hydroxylated rutile SnO₂(110) with 4.7 terminal and 4.7 bridging OH groups per nm², reaction O-SnMe3* + H2O → O-SnMe2(OH)* + CH4 (co-reactant's ligand exchange; following O-H* + SnMe4 → O-SnMe3* + CH4; the grafted Sn is bonded to one O of the surface), A = 1.29 nm² per surface cell by r²SCAN+rVV10 (remark: this method missed its lab check on barriers; other bonds change too; sensitive to the slab's thickness) -> surface reaction barrier from the adsorbed reactant, E_act 1.44 eV, ΔE‡ measured from the infinitely separated reactants 0.70 eV, reverse activation barrier measured from the adsorbed final state 1.96 eV
low-cristobalite SiO₂(101) with 4.9 single silanol groups per square nanometre, reaction O-Mn(C5H5)* + HCOOH → O-Mn(O2CH)* + CpH (co-reactant's ligand exchange; following O-H* + MnCp2 → O-Mn(C5H5)* + CpH; the grafted Mn is bonded to one O and one OH of the surface), A = 1.63 nm² per surface cell by rev-vdW-DF2//r²SCAN+rVV10 (remark: r2SCAN+rVV10 missed its lab check on barriers; the reference surface isn't in its lowest form; the reference surface relaxed to a lower form; the surface rearranged as it relaxed) -> surface reaction barrier from the adsorbed reactant, E_act 0.35 eV, ΔE‡ measured from the infinitely separated reactants -0.55 eV, reverse activation barrier measured from the adsorbed final state 0.51 eV, max(E_j − E_i) over all states i and later states j of the reaction path, including the desorbed state 0.61 eV
hydroxylated α-Al2O3(0001), with 15.3 bridging OH per nm², reaction O-H* + Cu(hfac)2 → O-Cu(hfac)* + Hhfac (first ligand exchange), 1.37 nm² cell by ωB97M-V//r²SCAN+rVV10 (remark: r2SCAN+rVV10 missed its lab check on barriers; crowded by its periodic images) -> surface reaction barrier from the adsorbed reactant, E_act 1.28 eV, ΔE‡ measured from the infinitely separated reactants -0.85 eV, reverse activation barrier measured from the adsorbed final state 0.10 eV
GaAs(100)-(2×2), ending in As dimers with one H each, etch step *Ga + *AsH + HF(g) + H2O(g) → *Ga-F + *AsH-H + H2O(g) (HF splitting its H-F bond over Ga and AsH, with H2O as the proton's relay), 1.28 nm² cell by rev-vdW-DF2//r²SCAN+rVV10 (remark: not checked against measurements) -> forward activation barrier starting from the adsorbed reactant 0.97 eV, relative energy of the transition state, with the separated reactants as zero 0.14 eV, reverse reaction barrier with the products still adsorbed 0.47 eV
H-covered Si(100)-(2×1) at 1 ML (one H per dimer atom), reaction Si-H* + Mn(EtCp)2 → Si-Mn(EtCp)* + EtCpH (ligand exchange on a hydrogen-ended surface), A = 1.18 nm² per surface cell by HSE06-D3(BJ)//r²SCAN+rVV10 with a ωB97M-V cluster correction (remark: not checked against measurements; a higher saddle may lie on the way; a spin crossing wasn't calculated; its electronic state is in doubt; the path was followed in a higher electronic state; the saddle covers only a later part of the step) -> surface reaction barrier from the adsorbed reactant, E_act 1.85 eV, max(E_j − E_i) over all states i and later states j of the reaction path, including the desorbed state 1.85 eV
Ge(111) with a full layer of H, one on each top Ge atom, etch step (*Ge)GeH2Cl + H(g) → *Ge• + GeH3Cl(g) (H• breaking the last Ge-Ge back bond), surface area of 1.25 nm² per cell by rev-vdW-DF2//r²SCAN+rVV10 (remark: r2SCAN+rVV10 missed its lab check on barriers; semilocal DFT tends to lower or remove radicals' barriers) -> forward activation barrier starting from the adsorbed reactant 0.01 eV, relative energy of the transition state, with the separated reactants as zero -0.04 eV, reverse reaction barrier with the products still adsorbed 1.32 eV, largest cumulative energy rise from any state to a later one on the reaction and desorption pathway 0.26 eV
Si0.5Ge0.5(100)-(2×1), with one H on each dimer atom, etch step (*Ge)2(*GeH)SiH + HCl(g) → (*Ge)(*GeH)SiHCl + *GeH (HCl breaking the Si-Ge back bond), at the Si that starts bonded to H at 1.49, Ge at 2.38, Ge at 2.39 and Ge at 2.45 Å, whose 2.38 Å bond breaks, 1.22 nm² cell by RPBE//r²SCAN+rVV10 (remark: r2SCAN+rVV10 missed its lab check on barriers; a lower path may exist; one random arrangement of the alloy) -> E(TS) − E(adsorbed reactants) 1.59 eV, transition-state energy minus the sum of the isolated reactant energies 1.73 eV, reverse barrier height 1.31 eV, ΔE‡_overall (maximum of E_j − E_i with state j after state i) 1.73 eV
clean (001) surface of germanium with 2×1 periodicity, reaction P (second layer) + Ge (top layer) → P (top layer) + Ge (second layer) (direct exchange between the top two layers; the two bonded atoms swap places directly, with no adatom or vacancy to help), A = 2.56 nm² per surface cell by RPBE//r²SCAN+rVV10 (remark: not checked against measurements; its electronic state is in doubt; the reference surface relaxed to a lower form) -> forward activation energy, maximum minimum-to-transition-state rise 1.35 eV, activation energy of the reverse step, largest rise from a minimum to a saddle 1.39 eV
β-Si₃N₄(0001) terminated with 6.0 NH₂ and 6.0 NH groups per nm², reaction N-H* + TiBr4 → N-TiBr3* + HBr (first ligand exchange), in-plane supercell area of 1.50 nm² by HSE06-D3(BJ)//r²SCAN+rVV10 with a ωB97M-V cluster correction (remark: r2SCAN+rVV10 missed its lab check on barriers; a lower path may exist) -> activation energy from an intermediate 0.99 eV, energy of the activated complex with the isolated reactants taken as zero -0.19 eV, backward barrier from an intermediate 0.38 eV, overall barrier E_b (biggest climb from any state to a downstream state, up to and including desorption) 0.99 eV
bare Pt(111) surface, reaction ZnEt* → Zn* + Et* (further dissociation; following ZnEt2 → ZnEt* + Et*; the grafted Zn is bonded to three Pt of the surface), A = 1.07 nm² per surface cell by RPBE//r²SCAN+rVV10 (remark: not checked against measurements; its electronic state is in doubt) -> activation barrier 1.05 eV, activation energy of the reverse reaction 0.70 eV
clean (110) face of GaSb, reaction Sb(CH3)3(g) → Sb(CH3)2* + CH3* (dissociative adsorption; Sb(CH3)2 goes to the Sb atom and CH3 to the Ga atom) at two bonded surface atoms (bare Ga and bare Sb), A = 1.58 nm² per surface cell by HSE06-D3(BJ)//r²SCAN+rVV10 (remark: r2SCAN+rVV10 missed its lab check on barriers; a higher saddle may lie on the way) -> surface reaction barrier from the adsorbed reactant, E_act 2.04 eV, ΔE‡ measured from the infinitely separated reactants 0.66 eV, activation energy of the reverse reaction 2.38 eV
clean zincblende ZnS(110), etch step CH2F2(g) → CH2F (on 1 S) + F (on 1 Zn) (CH2F2 breaking its C-F bond), surface area of 1.22 nm² per cell by ωB97M-V//r²SCAN+rVV10 (remark: not checked against measurements) -> forward activation barrier starting from the adsorbed reactant 1.56 eV, relative energy of the transition state, with the separated reactants as zero 1.15 eV, activation energy of the reverse reaction 1.02 eV, maximum energy climb along the reaction path, from any state to a later one 1.56 eV
Ti(0001) bearing 3.4 terrace I per nm², etch step *TiI2 + *I → TiI3(g) (the Ti is an adatom, and takes I from the terrace), surface area of 1.19 nm² per cell by r²SCAN+rVV10 (remark: not checked against measurements; r2SCAN+rVV10's magnetism here may be an artefact; the saddle may be that of another motion) -> activation barrier 0.44 eV
hydroxylated monoclinic ZrO2(-111), with 4.5 bridging OH per nm², reaction O-Ti(OiPr)3* + H2O → O-Ti(OH)(OiPr)2* + iPrOH (co-reactant's ligand exchange; following O-H* + Ti(OiPr)4 → O-Ti(OiPr)3* + iPrOH; the grafted Ti is bonded to two O of the surface), 1.33 nm² cell by rev-vdW-DF2//r²SCAN+rVV10 (remark: r2SCAN+rVV10 missed its lab check on barriers) -> E(TS) − E(adsorbed reactants) 0.80 eV, energy of the activated complex with the isolated reactants taken as zero 0.25 eV, E(TS) − E(adsorbed products) 0.05 eV, overall barrier E_b (biggest climb from any state to a downstream state, up to and including desorption) 0.84 eV
H-covered InN(0001), reaction AlCl3(g) + H* → AlCl2* + HCl(g) (exchange with a surface group; the molecule's Cl atom bonds to the surface group's H atom, and the rest of the molecule stays on the surface) at a surface In atom, H on three top atoms in four, 1.30 nm² cell by RPBE//r²SCAN+rVV10 (remark: not checked against measurements) -> surface reaction barrier from the adsorbed reactant, E_act 1.64 eV, ΔE‡ measured from the infinitely separated reactants 0.91 eV, reverse activation barrier measured from the adsorbed final state 0.58 eV
ZnF₂ (110) with one ZnF₂ unit added, ligand transfer F* + SiCl2(CH3)2 → Cl* + SiFCl(CH3)2, which hands Cl to the added Zn atom (originally bonded to 5 F), surface area of 1.65 nm² per cell by RPBE//r²SCAN+rVV10 (remark: r2SCAN+rVV10 missed its lab check on barriers) -> forward activation barrier starting from the adsorbed reactant 0.75 eV, relative energy of the transition state, with the separated reactants as zero 0.33 eV, reverse reaction barrier with the products still adsorbed 1.22 eV
clean InAs(110) surface, etch step *AsH2 + *AsH → *As + AsH3(g) (AsH3 forming from AsH2 and a neighbouring AsH; once the site has reacted with 3 HBr), surface area of 1.57 nm² per cell by rev-vdW-DF2//r²SCAN+rVV10 (remark: not checked against measurements; a higher saddle may lie on the way; the initial surface may have a lower form) -> activation barrier 1.20 eV, reverse reaction barrier with the products still adsorbed 0.53 eV
bare TiN(100), reaction GaEt3 → GaEt2* + Et* (dissociative adsorption), 1.16 nm² cell by RPBE//r²SCAN+rVV10 (remark: r2SCAN+rVV10 missed its lab check on barriers; a structure isn't fully relaxed; its electronic state is in doubt) -> surface reaction barrier from the adsorbed reactant, E_act 0.77 eV, ΔE‡ measured from the infinitely separated reactants 1.22 eV, activation energy of the reverse reaction 0.01 eV, overall barrier height, largest energy difference between any state and a later, higher one 1.22 eV
(011̄2) InF₃ surface, ligand transfer F* + AlCl(CH3)2 → Cl* + AlF(CH3)2, which hands Cl to a top In atom (originally bonded to 6 F; already with 2 Cl in place of as many F), surface area of 1.17 nm² per cell by rev-vdW-DF2//r²SCAN+rVV10 (remark: r2SCAN+rVV10 missed its lab check on barriers; no saddle was found; the ligand ends on another atom) -> forward activation barrier starting from the adsorbed reactant 1.73 eV
(111) diamond surface with H coverage, reaction Cl(g) + H* → HCl(g) (abstraction by a radical) at a surface C atom, A = 0.88 nm² per surface cell by r²SCAN+rVV10 (remark: this method missed its lab check on barriers; no saddle was found) -> surface reaction barrier from the adsorbed reactant, E_act 1.02 eV
β-phase ZrF₄(100) with a single added ZrF₄ unit, ligand transfer F* + AlCl(CH3)2 → Cl* + AlF(CH3)2, which hands Cl to the added Zr atom (originally bonded to 6 F; already with 1 Cl in place of as many F), surface area of 1.54 nm² per cell by rev-vdW-DF2//r²SCAN+rVV10 (remark: r2SCAN+rVV10 missed its lab check on barriers; a lower path may exist) -> forward activation barrier starting from the adsorbed reactant 0.85 eV, relative energy of the transition state, with the separated reactants as zero -0.52 eV, reverse reaction barrier with the products still adsorbed 0.66 eV
otherwise clean GaP(110), reaction CH3* + H* → CH4(g) (recombinative desorption) at two top atoms that face each other across a trough (Ga-CH3 and P-H), 1.25 nm² cell by HSE06-D3(BJ)//r²SCAN+rVV10 (remark: r2SCAN+rVV10 missed its lab check on barriers) -> activation energy 1.33 eV, E(TS) − E(adsorbed products) 1.78 eV
diamond(111):H at one monolayer, one H bonded to each outermost C atom, etch step (*C)2CH2 → the surface without it + CH2(g) (CH2 leaving; once the site has reacted with 1 H2), simulation cell of 0.88 nm² by r²SCAN+rVV10 (remark: this method missed its lab check on barriers; a spin crossing wasn't calculated; the path was followed in a higher electronic state) -> energy barrier 3.94 eV, E(TS) − E(adsorbed products) 0.43 eV, max(E_later − E_earlier) over all pairs of states on the reaction pathway, desorption included 3.94 eV
amorphous GeO2, reaction Ge-O + CH3OH → Ge-OCH3 + H-O of one molecule with one Ge-O bond, at one 1.74 Å bond picked as typical, with the attacked Ge bonded to 4 O, and the leaving O to 2 Ge at an angle of 126° to the bond by rev-vdW-DF2 on r²SCAN+rVV10 geometries (remark: barely checked against measurements; a learned potential made the glass; other bonds change too; probably about 0.2 eV too low, to judge by coupled cluster on molecules; the highest of 2 saddles; includes the molecule's move from another atom, where it may react more easily) -> transition-state energy above the molecule's lowest state beside the bond 1.37 eV
amorphous HfF₄, ligand transfer F* + SnCl4 → Cl* + SnFCl3, which hands Cl to a top Hf atom (originally bonded to 6 F), surface area of 1.39 nm² per cell by ωB97M-V//r²SCAN+rVV10 (remark: r2SCAN+rVV10 missed its lab check on barriers; a higher saddle may lie on the way; a lower path may exist; one site of one small amorphous model) -> forward activation barrier starting from the adsorbed reactant 0.35 eV, relative energy of the transition state, with the separated reactants as zero -0.50 eV, reverse reaction barrier with the products still adsorbed 0.01 eV, largest cumulative energy rise from any state to a later one on the reaction and desorption pathway 1.39 eV
(100) LiF surface, ligand transfer F* + Si(CH3)4 → CH3* + SiF(CH3)3, which hands CH3 to a top Li atom (originally bonded to 5 F), surface area of 1.18 nm² per cell by r²SCAN+rVV10 (remark: this method missed its lab check on barriers; a lower path may exist) -> forward activation barrier starting from the adsorbed reactant 2.96 eV, relative energy of the transition state, with the separated reactants as zero 2.64 eV, reverse reaction barrier with the products still adsorbed 0.01 eV
otherwise clean (110)-oriented AlAs surface, reaction AsH3(g) + CH3* → AsH2* + CH4(g) (exchange with a surface group; the molecule's H atom bonds to the surface group's C atom, and the rest of the molecule stays on the surface) at a surface Al atom, H on an adjacent As, 1.36 nm² surface cell by r²SCAN+rVV10 (remark: not checked against measurements) -> surface reaction barrier from the adsorbed reactant, E_act 0.89 eV, ΔE‡ measured from the infinitely separated reactants -0.01 eV, reverse activation barrier measured from the adsorbed final state 1.01 eV
bare Al(111), etch step CF4(g) → CF2 (on 1 Al) + 2 F (each on 1 Al) (CF4 breaking its C-F bond), 1.10 nm² cell by r²SCAN+rVV10 (remark: not checked against measurements) -> forward activation barrier starting from the adsorbed reactant 1.25 eV, relative energy of the transition state, with the separated reactants as zero 1.10 eV, activation energy of the reverse reaction 2.90 eV, maximum energy climb along the reaction path, from any state to a later one 1.25 eV